HfNbC₂(112̄0) slab in R3̄m, film 4.8 angstroms in thickness by DFT (PBE) -> mean density of states in a window of roughly ±0.2 eV centred on EF 0.559 states/eV per atom
vanadium digermanide (VGe₂) in P6₂22, (0001) face, film 8.8 angstroms in thickness by DFT-LDA -> mean density of states in a window of roughly ±0.2 eV centred on EF 0.967 states/eV per atom, spin polarization near the Fermi level -4.41 %, maximum spin magnetic moment on a single atom 0.900 μ_B
molybdenum monocarbide (MoC), film, in (112̄0) orientation,, ~7 Å thick, outermost C replaced by Si by DFT (PBE) -> mean density of states in a window of roughly ±0.2 eV centred on EF 0.588 states/eV per atom
Co in Fm-3m, (111) surface, 6.1 Å film by DFT (PBE) -> mean density of states in a window of roughly ±0.2 eV centred on EF 1.266 states/eV per atom, spin polarization near the Fermi level -77.31 %, maximum spin magnetic moment on a single atom 1.826 μ_B
L12 Ag₃Au(111) slab in Pm3̄m, film 9.6 angstroms in thickness by DFT (PBE) (remark: doubtful) -> mean density of states in a window of roughly ±0.2 eV centred on EF 0.235 states/eV per atom
θ-Al₂Cu(101) slab in I4/mcm, film 5.6 angstroms in thickness by optB88-vdW -> mean density of states in a window of roughly ±0.2 eV centred on EF 0.339 states/eV per atom
ordered Ge₀.₂₅Si₀.₇₅C in Cm by DFT (PBE) -> mean density of states in a window of roughly ±0.2 eV centred on EF 0.159 states/eV per atom
TiAu₂(001) slab in I4/mmm, film 8.5 angstroms in thickness by WC -> mean density of states in a window of roughly ±0.2 eV centred on EF 1.114 states/eV per atom, spin polarization near the Fermi level 13.34 %, maximum spin magnetic moment on a single atom 0.132 μ_B
NiZn, film, in (110) orientation,, ~8 Å thick by DFT (PBEsol) -> mean density of states in a window of roughly ±0.2 eV centred on EF 0.488 states/eV per atom
Mg3Sn, (0001) film, about 10 Å thick, with Cd for the outermost Mg by DFT-LDA -> mean density of states in a window of roughly ±0.2 eV centred on EF 0.386 states/eV per atom
vanadium(IV) selenide (VSe₂) in P3̄m1, 2D form, N = 3 layers by PBE+D3(BJ) (remark: doubtful) -> mean density of states in a window of roughly ±0.2 eV centred on EF 0.639 states/eV per atom, maximum spin magnetic moment on a single atom 0.462 μ_B
Ta2NbGe6, (001) film, about 14 Å thick ({0001} on the underlying hexagonal axes), with Ti for the outermost Ta by DFT (PBE) -> mean density of states in a window of roughly ±0.2 eV centred on EF 0.679 states/eV per atom
Nb₃V(100) slab in Pmma, film 6.4 angstroms in thickness by DFT (PBE) -> mean density of states in a window of roughly ±0.2 eV centred on EF 1.675 states/eV per atom
titanium monosilicide (TiSi), film, in (010) orientation,, ~8 Å thick, outermost Ti replaced by Hf by DFT (PBE) -> mean density of states in a window of roughly ±0.2 eV centred on EF 0.607 states/eV per atom
HfTaN2 in P-6m2, (11-20) surface, 7.5 Å film by DFT (PBE) -> mean density of states in a window of roughly ±0.2 eV centred on EF 0.522 states/eV per atom
hcp elemental silver in P6₃/mmc by DFT (PBEsol) -> mean density of states in a window of roughly ±0.2 eV centred on EF 0.282 states/eV per atom, ⟨vF⟩ 13.31 10⁵ m/s
rock-salt niobium(IV) carbide(001) slab, film 4.5 angstroms in thickness by DFT (PBE) -> mean density of states in a window of roughly ±0.2 eV centred on EF 0.365 states/eV per atom
PtPdSi₂(010) slab in Pmc2₁, film 6.1 angstroms in thickness by DFT (PBE) -> mean density of states in a window of roughly ±0.2 eV centred on EF 0.495 states/eV per atom
rock-salt lanthanum monoselenide(001) slab, film 18.3 angstroms in thickness by DFT (PBE) -> mean density of states in a window of roughly ±0.2 eV centred on EF 0.629 states/eV per atom
TiS2 in P-3m1, sheet, 1 layer by WC (remark: doubtful) -> mean density of states in a window of roughly ±0.2 eV centred on EF 0.163 states/eV per atom
tantalum(IV) sulfide (TaS₂) in R3̄m, 2D form, N = 2 layers by r2SCAN+rVV10 -> mean density of states in a window of roughly ±0.2 eV centred on EF 0.487 states/eV per atom
SrZn2Sb2 in P-3m1 by r2SCAN meta-GGA (remark: doubtful) -> mean density of states in a window of roughly ±0.2 eV centred on EF 0.017 states/eV per atom
B19 MoPt by DFT (PBE) -> mean density of states in a window of roughly ±0.2 eV centred on EF 0.708 states/eV per atom, ⟨vF⟩ 3.797 10⁵ m/s
TiNiSi₄(112̄0) slab in R3̄m, film 5.5 angstroms in thickness by RPBE -> mean density of states in a window of roughly ±0.2 eV centred on EF 0.585 states/eV per atom
TaWN2 in P-6m2, (11-20) surface, 5.8 Å film by r2SCAN meta-GGA -> mean density of states in a window of roughly ±0.2 eV centred on EF 0.506 states/eV per atom
CaBe₂Ge₂ in P4/nmm by r2SCAN meta-GGA -> mean density of states in a window of roughly ±0.2 eV centred on EF 0.162 states/eV per atom
indium(III) nitride (InN), film, in (110) orientation,, ~8 Å thick, outermost In replaced by Ti by DFT (PBEsol) -> mean density of states in a window of roughly ±0.2 eV centred on EF 0.487 states/eV per atom, spin polarization near the Fermi level 59.39 %, maximum spin magnetic moment on a single atom 0.430 μ_B
MoRuAl₄(100) slab in Cmmm, film 6.8 angstroms in thickness by DFT (PBE) -> mean density of states in a window of roughly ±0.2 eV centred on EF 0.767 states/eV per atom
L10-ordered MnGa(110) slab, film 9.4 angstroms in thickness by PW91 -> mean density of states in a window of roughly ±0.2 eV centred on EF 0.652 states/eV per atom, spin polarization near the Fermi level -2.07 %, maximum spin magnetic moment on a single atom 2.667 μ_B
AgIn(112̄0) slab in P3m1, film 6.2 angstroms in thickness by DFT-LDA (remark: doubtful) -> mean density of states in a window of roughly ±0.2 eV centred on EF 0.291 states/eV per atom
Ru₂FePb(110) slab in Fm3̄m, film 6.6 angstroms in thickness by r2SCAN meta-GGA -> mean density of states in a window of roughly ±0.2 eV centred on EF 0.738 states/eV per atom, spin polarization near the Fermi level -11.00 %, maximum spin magnetic moment on a single atom 3.358 μ_B
TiVSi4 in Amm2, (010) surface, 3.5 Å film by DFT (PBEsol) -> mean density of states in a window of roughly ±0.2 eV centred on EF 1.207 states/eV per atom